Simulation summary

With DFT (r2SCAN), we obtain for a (110) slab of TiRu2Pt2Al3 intermetallic (space group P4mm) (4.4 Å film) a theoretical energy gap of 0.00 eV.
Calculations on BiSBr (space group P21/m) with r²SCAN+D3(BJ) yield a lattice constant a of 6.087 Å, a lattice parameter b of 4.084 Å and a unit-cell parameter c of 7.348 Å.
With DFT (LDA), we obtain for a S-on-P substitution (SP) (site 1 of 2) in In2 N1 P1 (space group P3m1) (1 in 8) (remark: doubtful: it includes the strain energy of another functional's geometry) an energy of substitution of -1.15 eV.
Calculations on a (110) slab of MgC2 (magnesium dicarbide) (space group P42/mnm) (11.1 Å film) with r²SCAN+rVV10 yield a VBM depth below vacuum of 6.58 eV.
With r²SCAN+SOC, we obtain for the lanthanum bismuth oxide La2BiO2 (space group I4/mmm) an average DOS within approximately ±0.4 eV of the Fermi level of 0.180 states/eV per atom.
Calculations on a (10-10) slab of calcium palladium indium germanide Ca3PdIn3Ge2 (space group P-62m) (6.3 Å film) with DFT (PBEsol) yield a surface energy γ of 1.04 J/m2.
With HISS, we obtain for a (100) slab of W7Ag intermetallic (space group Cmmm) (7.9 Å film) an average DOS within approximately ±0.2 eV of the Fermi level of 0.538 states/eV per atom.
With hybrid DFT (HSE06), we obtain for a neutral Sb-on-Zr antisite defect (SbZr) (5-fold site) in zirconium antimonide Zr5Sb3 (space group P63/mcm) (48-atom cell) an average DOS within approximately ±0.4 eV of the Fermi level of 0.545 states/eV per atom.
With DFT (PBEsol), we obtain for a neutral Mg-on-Pd antisite defect (MgPd) in magnesium palladium copper oxide MgPdCuO4 (space group Imma) (28-atom cell, from the pure elements) (remark: doubtful) a defect formation energy of -3.93 eV.
With hybrid DFT (HSE06), we obtain for a (110) slab of Mg4In3Ga2 intermetallic (space group C2/m) (8.0 Å film) a theoretical energy gap of 0.00 eV.
Calculations on the alpha-gadolinium(III) sulfide (001) surface (7.5 Å film) with PET-OMat-S (machine-learned potential) yield a surface energy γ of 0.63 J/m2.
With DFT (r2SCAN), we obtain for the (100) surface of MgAg2GeTe4 (space group I-42m) (12.7 Å film) a surface energy γ of 0.43 J/m2.
Calculations on a (010) slab of barium tin copper selenide BaSnCuSe3 (space group P21/m) (8.3 Å film) with hybrid DFT (HSE06) (remark: doubtful: the cells may differ in a second way, such as a distortion that only some of them made, so their differences needn't come from the stated change) yield a theoretical energy gap of 1.16 eV.
With DFT (r2SCAN), we obtain for an atomically thin sheet of Cd1 I2 O2 Pb2 (space group C2/m) (1 layer) (remark: doubtful) a hole eff. mass (directional harmonic avg.) of 0.824 mₑ.
With DFT (r2SCAN), we obtain for CoOs3Ga intermetallic (space group Cm) an average DOS within approximately ±0.4 eV of the Fermi level of 0.957 states/eV per atom and a ΔE_mix vs. I4/m Os4Ga and I4/m Co4Ga of 43.10 meV/atom.
Calculations on Ba3Hf3As2P4 (space group P-1) with DFT (r2SCAN) yield a formation enthalpy of -1.31 eV/atom.